{"formula": "adsorbed N2H4 on bare amorphous InGaZnO4", "case": "0.86 intact molecules per nm²", "xc": "r²SCAN+rVV10", "remark": "one small patch, and a learned potential made the glass", "E_def(surface) [eV]": 0.47, "adsorbate strain energy (distortion/interaction analysis) [eV]": 0.12, "interaction energy of the deformed adsorbate and surface [eV]": -2.76, "ΔEc,nl on adsorption (nonlocal dispersion term) [eV]": -0.19, "ΔZPE_ads [eV]": 0.11, "ω_max of the adsorbate (harmonic) [1/cm]": 3522}
{"formula": "inward diffusion of H at the Rh(100) surface", "case": "1.7 H atoms/nm², from its most stable site on the surface to that up to 2.15 Å deep, no tunneling", "xc": "BEEF-vdW + harmonic transition-state theory on rescaled rev-vdW-DF2 geometries and vibrations", "log₁₀[k(200 °C)/s⁻¹]": 1.3, "log₁₀[k(300 °C)/s⁻¹]": 3.3, "log₁₀[k(400 °C)/s⁻¹]": 4.7}
{"formula": "gaseous SiMe3(O2CH)", "case": "name: (formato)trimethylsilane", "xc": "r²SCAN-D4//ωB97X-D3(BJ)", "remark": "not checked against measurements; the ion is at best metastable", "adiabatic electron affinity Eea [eV]": -0.76, "vertical photodetachment energy of the anion [eV]": 1.35}
{"formula": "amorphous InGaZnO_x (In/Ga/Zn molar ratio 1/3/2)", "case": "H atom (neighbours Ga at 1.70 Å (which has 4 O), Zn at 1.85 Å (4 O); nearest O at 2.45 and 2.52 Å) at an O vacancy holding one H (charge -1; as H on metal; the missing O was bonded to 3 Ga and 1 Zn; nearest metals Ga at 2.0 Å, Ga at 2.2 Å, Ga at 2.4 Å, Zn at 2.4 Å and Ga at 3.0 Å)", "xc": "LAK on r²SCAN geometries", "remark": "such values missed their lab check, which had only other elements; a learned potential made the glass; it may ionize in a larger cell; metals trap two of the electrons, and in HSE06 such forms are almost never as stable as charge +1; includes a lasting rearrangement of the glass", "²H C_Q [MHz]": 0.041, "quadrupolar asymmetry": 0.81}
{"formula": "(110)-oriented silicon in which every top surface atom carries one H atom", "case": "etch step (*Si)(*SiH)2SiF + HF(g) + HF(g) → (*SiH)2SiF2 + *SiH + HF(g) (HF breaking the Si-Si back bond, with a second HF as the proton's relay), periodic slab with a lateral area of 1.25 nm²", "xc": "HSE06-D3(BJ)//r²SCAN+rVV10 with a CCSD(T) cluster correction", "remark": "not checked against measurements", "E(slab with both reactants co-adsorbed) − E(slab) − ΣE(isolated molecules) [eV]": -0.60, "relative energy of the separated products (separated reactants = 0) [eV]": -0.95, "relative energy of the adsorbed product state (separated reactants = 0) [eV]": -1.16, "E_des of the gaseous product [eV]": 0.21}
{"formula": "subsurface interstitial O under the Al/Ni-terminated NiAl(110) surface", "case": "1.4 O atoms/nm², most stable site 2.15 to 4.3 Å deep", "xc": "rev-vdW-DF2", "remark": "this method missed its lab check on pure metals", "absorption energy (O referenced to gas-phase H2O − H2, negative = exothermic) [eV]": 1.16, "energy relative to the O adatom [eV]": 2.00}
{"formula": "methylated a-SiO2 slab modeling SiOCH, bearing 2.8 Si-CH3 groups and 1.4 OH groups per nm²", "case": "bis(cyclopentadienyl)ruthenium adsorbed on a full inhibitor layer of (dimethylamino)trimethylsilane (bound by SiMe3(NMe2) + H* → SiC3H9* + C2H7N; 0.7 per nm²), lateral cell area: 1.45 nm²", "xc": "transition-state theory on optB88-vdW//r²SCAN+rVV10", "remark": "not checked against measurements; one patch of a glass that a learned potential made; the slab may have a lower form; with estimated vibrations", "activation energy for molecular desorption from the Arrhenius equation at 250 °C [eV]": 0.68, "base-10 logarithm of the rate constant for desorption of the intact molecule in s⁻¹ at 150 °C": 8.2, "base-10 logarithm of the rate constant for desorption of the intact molecule in s⁻¹ at 250 °C": 9.8, "base-10 logarithm of the rate constant for desorption of the intact molecule in s⁻¹ at 350 °C": 10.8}
{"formula": "intermetallic PtAl2", "sg": "Fm-3m, cubic", "case": "CaF2 prototype, tensile axis ∥ [100], all other σij = 0", "xc": "RPBE", "remark": "past the first instability in r2SCAN", "true stress σ at a tensile strain of 25% [GPa]": 18.1, "true stress σ at a tensile strain of 27.5% [GPa]": 20.1, "true stress σ at a tensile strain of 30% [GPa]": 22.1, "true stress σ at a tensile strain of 32.5% [GPa]": 24.1, "true stress σ at a tensile strain of 35% [GPa]": 26.1, "true stress σ at a tensile strain of 37.5% [GPa]": 27.8}
{"formula": "neutral complex [WO(C4H4O5)(OH)2] in water", "case": "distorted octahedral, singlet, ligand bound by 1 alcohol O and 2 carboxyl O, protonated at carboxyl O; ligand, in any protonation state: L-malate", "xc": "B3LYP-D4/C-PCM with no outer waters", "bond length r(O-H) at the H bearing the most positive charge [angstrom]": 0.978, "vibrational zero-point energy [kJ mol⁻¹]": 311.9, "CN(W)": 6}
{"formula": "reactant complex of the gas-phase abstraction Ru(C2H5)Cp(CO)2 + Cl → Ru(C2H4)Cp(CO)2 + HCl", "case": "doublet spin state", "xc": "ωB97M-V//ωB97X-D3(BJ)", "remark": "not checked against measurements", "enthalpy at 298 K with respect to the infinitely separated reactants [kJ mol⁻¹]": -83.9}
{"formula": "amorphous Si3N4 film surface with NH2 and NH site densities of 4.3 and 4.3 nm⁻², respectively", "case": "HfCl4 adsorbed on a full inhibitor layer of butanoic acid (bound by nPrCOOH + NH2* → C4H7O2* + NH3; 4.3 per nm²), surface cell area 1.16 nm², p = 10 Pa", "xc": "transition-state theory on r²SCAN+rVV10", "remark": "not checked against measurements; one patch of a glass that a learned potential made; the slab has a lower form; with estimated vibrations", "base-10 logarithm of the equilibrium fractional coverage of the intact adsorbate at 250 °C, without reactions": -3.1}
{"formula": "amorphous InGaZnO_x (In/Ga/Zn molar ratio 2/1/2)", "case": "O atom (of a hydroxyl; neighbours In at 2.12 Å (which has 6 O), In at 2.20 Å (5 O), Zn at 2.27 Å (5 O); H at 0.987 Å; 0.99 Å from the defect) at interstitial H (charge -1; as a hydroxyl; nearest metals Zn at 2.6 Å, In at 2.7 Å, In at 2.7 Å, In at 2.8 Å and Zn at 3.0 Å)", "xc": "HSE06 on r²SCAN geometries", "remark": "such values missed their lab check; a learned potential made the glass; metals trap two of the electrons, and in HSE06 such forms are almost never as stable as charge +1; includes a lasting rearrangement of the glass", "oxygen-17 quadrupolar coupling C_Q [MHz]": -5.50, "quadrupolar asymmetry": 0.67}